SiO2/Si(001) (model 3), Si dangling bond (backed by three Si, a centre of the Pb family) near the interface, 0.9 Å into the Si from interface 1, total charge 0, reaction: Si-F → bare Si + F in a nearby bond / HISS + transition-state theory with a kT/h prefactor (remark: one path at one site in one model; more than one step, with one saddle converged; a lower spin state wasn't relaxed; not checked against measurements) / log10 of the forward rate per second (at 125 °C) -27.7 / log10 of the forward rate per second (at 400 °C) -10.9 / log10 of the reverse rate per second (at 125 °C) -4.2 / log10 of the reverse rate per second (at 400 °C) 3.0
amorphous In-Ga-Zn oxide (In:Ga:Zn = 2:3:1), O atom (bonded to 2 In and 1 Ga at 1.86 to 2.14 Å), defect-free, quenched sample 6 / LAK on r²SCAN geometries (remark: such values missed their lab check; a learned potential made the glass) / quadrupole coupling C_Q of ¹⁷O 4.57 MHz
Ru(10-10) with 1.1 F per nm² on its terrace, etch step *RuF4 + *F → RuF5(g) (the Ru is an adatom, and takes F from the terrace), 0.92 nm² cell / RPBE//r²SCAN+rVV10 (remark: not checked against measurements; its electronic state is in doubt; other bonds change too; r2SCAN+rVV10's magnetism here may be an artefact) / activation barrier (from the start of the path) 0.97 eV / reverse barrier (from the adsorbed products) 0.82 eV
HfO2 on (001) germanium, Ge atom (bonded to 3 Ge at 2.51 to 2.61 Å; 0.0 Å from the defect's centre; 0.2 Å into the Ge from the interface) at a Ge dangling bond (backed by three Ge) (charge -1; 0.2 Å into the Ge from the interface) in a stack / r²SCAN ΔSCF on HSE06 geometries (remark: atoms' shifts narrowly missed their lab check; one small model of the interface) / core-level Ge 2p binding-energy shift (relative to the same atom without the defect) -0.92 eV